Computed values

Calculations on one H atom on suspended monolayer hexagonal BN with a hexavacancy of one ring with RPBE-D3(0) on r2SCAN+rVV10 geometries (remark: barely checked against measurements) yield a BE at the most stable site (vs. gas-phase atom, positive if bound) of 3.49 eV, an E_ads(½ H2) at the deepest site of -1.21 eV and a deepest-site energy referenced to an adatom on the defect-free sheet of -3.44 eV.